Calculated properties

compound	space group	method	result
Sr3Ni3Ga4	R3m, rhombohedral	r2SCAN	average Bader charge of Sr 1.32 e; average Bader charge of Ni -0.64 e; average Bader charge of Ga -0.51 e
Ba3Au3Zn	C2/m, monoclinic	r2SCAN	average Bader charge of Ba 1.22 e; average Bader charge of Au -1.19 e; average Bader charge of Zn -0.09 e